| crystal | space group | case | measured | functional | remark | electron affinity χ [eV] |
|---|---|---|---|---|---|---|
| MgZnO2 | P-6m2 | (11-20) surface, 7.0 Å film | - | DFT-PBE | - | 3.38 |
| LiAgCl2 | R3m | (11-20) surface, 8.0 Å film | - | DFT (r2SCAN) | - | 3.46 |
| titanium(IV) oxide(001) surface | Pnma | film 4.5 angstroms in thickness | TiO2 (phase not stated): electron affinity = 4 eV | DFT-PBEsol | - | 4.17 |
| Ba₂AgAuBi₂(112̄0) surface | P6̄m2 | film 5.0 angstroms in thickness | - | DFT-PBE | - | 2.86 |
| YSc3InN5 | I4mm | (110) surface, 9.2 Å film | - | HSE06+D3(BJ) | - | 2.23 |
| ordered In₀.₅Ga₀.₅S | R3m | 2D form, 3L | - | DFT (LDA) | doubtful | 5.39 |
| CuPt-ordered GaP₀.₅As₀.₅(112̄0) surface | - | film 7.8 angstroms in thickness | - | HSEsol | - | 3.91 |
| MgH₄ZnO₄ | P2/m | 2D form, 2L | - | PBE+D3 | - | 1.27 |
| barium hydride chloride | - | (100) thin film, about 9 Å thick, with strontium in place of the outermost barium | - | PBE+D3(BJ) | - | 1.64 |
| mercury(II) sulfate | Pmn2₁ | 2D form, 2L | - | HSE06@PBE | - | 4.74 |
| w-boron nitride(101̄0) surface | P6₃mc | film 8.8 angstroms in thickness | BN (cubic, F-43m): electron affinity = -0.3 eV | DFT-PBE | - | 2.58 |
| α-GeTe | R3m | (11-20) surface, 10.4 Å film | GeTe (R3m): electron affinity = 4.2 eV (2e+20 carriers per cm³, from Al-Al2O3-GeTe junction, tunnelling) | DFT-PBE | - | 4.13 |
| SrCaH4 | Pmn21 | (100) surface, 7.5 Å film | - | DFT-PBE | - | 1.22 |
| GaAlPSb | P3m1 | (11-20) surface, 4.1 Å film | - | DFT (LDA) | - | 4.12 |
| Ge₂PBr | Pmn2₁ | 2D form, 1 ML | - | vdW-DF-cx | - | 4.21 |
| InGa₅As₆(101̄0) surface | P31m | film 12.1 angstroms in thickness | - | DFT-PBEsol | - | 3.96 |